Computed values

## SiH4 adsorbed on non-crystalline SiO2 after drying, with strained, exposed Si atoms and 1.4 free OH per square nanometre, coverage 0.69 × 10¹⁴ cm⁻², molecular state
RPBE-D3//r2SCAN+rVV10 results
remark: the same calculation in r2SCAN+rVV10 missed its lab check; one small patch, and a learned potential made the glass; the surface is metastable, as it has a lower form; at best metastable, as a reacted form is lower in r2SCAN+rVV10
adsorption energy (negative if bound): -0.23 eV